DFT results

[revM06] HfI2Se2 (space group P-1): theoretical smallest direct gap = 3.696 eV